Calculated properties

Calculations on a bilayer with CaFI on top of ZrSeS with r²SCAN+rVV10 with HSE06 band edges yield an electron barrier from the lower sheet into the upper of 3.11 eV. Calculations on YOI on Mo0.25W0.75Te2 with r²SCAN+rVV10 with HSE06 band edges yield an electron barrier from the lower sheet into the upper of 1.16 eV.